According to LAK, hexagonal pentatitanium trisilicide has a spin moment of Ti of 0.00 μB. According to revTPSS, titanium dibromide [P-3m1] (remark: it relaxed far from the starting structure) has a spin moment of Ti of 1.40 μB.